Simulation summary

Crystal  System  Method  Remark  Result
gaseous MoCl5(thf)⁻  triplet, anion of: pentachloro(tetrahydrofuran)molybdenum  ωB97X-D3(BJ)  -  zero-point energy EZP 3.441 eV
rutile TiO2  point defect Rh_Ti, net spin 1 μB at charge 0 and 0 μB at charge -1  HSE06  depends on the cell's size  (0/-) level relative to the valence band maximum 1.21 eV; (0/-) level's depth below the conduction band minimum 2.21 eV